DFT results

Crystal, System, Method, Remark, O 1s BE shift (initial state only) vs. mean O BE of the defect-free film [eV], Initial-state O 1s core-level binding energy shift relative to the same atom in the defect-free structure [eV]
amorphous InGaZnO4, "O atom (bonded to 2 In and 1 Ga; 3.40 Å from the defect) at an O vacancy (charge +2; the missing O was bonded to 2 In and 2 Zn; nearest metals Zn at 2.1 Å, In at 2.3 Å, In at 2.4 Å, Zn at 2.6 Å and Ga at 3.2 Å)", r²SCAN, "not checked against measurements; a learned potential made the glass; without the cell's charged background, about 0.2 eV higher per unit of positive charge; with the core hole its sign may differ", 0.10, 0.22